Computed values

tetragonal CoCu7 (P4/mmm) by r²SCAN => average DOS within approximately ±0.4 eV of the Fermi level 0.366 states/eV per atom, spin polarization ratio near the Fermi energy -21.99 %, maximum local spin moment 1.770 Bohr magnetons
hexagonal IrCo (P-6m2) by SevenNet-0 (machine-learned potential) => E_form 0.07 eV per atom
monoclinic LiScZrCoCu2Al3 (Pm) by PET-OMat-S (machine-learned potential) => Debye temperature (elastic) 359.9 K
A15 Ti3Ir (Pm-3n), Al substituting for Ti, 1 in 24 by PBEsol => average DOS within approximately ±0.4 eV of the Fermi level 1.248 states/eV per atom
rhombohedral InAlAsSb (11-20) surface (R3m), 8.6 Å film by PBEsol => surface energy γ 0.49 J/m2
trigonal FeCo2 (P-3m1), Cu_Fe, 1 in 12 by r²SCAN => average DOS within approximately ±0.4 eV of the Fermi level 0.713 states/eV per atom, spin polarization ratio near the Fermi energy -61.78 %, total magnetization of the cell 77.05 Bohr magnetons, maximum local spin moment 3.021 Bohr magnetons
WMoCu2Al8 (P312) by r²SCAN => average DOS within approximately ±0.4 eV of the Fermi level 0.547 states/eV per atom
monoclinic silver(I) tellurite (001) surface (P21/c), 7.2 Å film by MACE-MPA-0+D3(BJ) (machine-learned potential) => surface energy γ 0.59 J/m2
tetragonal Sr6InAl (100) surface (I4/mmm), 8.6 Å film by HSE06 (remark: doubtful: it includes the strain energy of another functional's geometry) => surface energy γ 0.43 J/m2
Cr2ZnC (R-3m), (11-20) surface, 8.4 Å film by MACE-MPA-0 (machine-learned potential) => surface energy γ 2.32 J/m2
MoPtPd, (110) film, about 11 Å thick (on the ordered crystal's own axes), with Ag for the outermost Pd by r²SCAN => average DOS within approximately ±0.2 eV of the Fermi level 0.628 states/eV per atom
Nb2NiGe2 (C2/m), (100) surface, 4.3 Å film by PET-OMat-S (machine-learned potential) => surface energy γ 1.60 J/m2